When BrClILa (space group #160) is calculated with HSE06+D3, the wavenumber of the lowest-lying optical phonon at the Brillouin zone centre (negative if imaginary) is 63.82 cm^-1.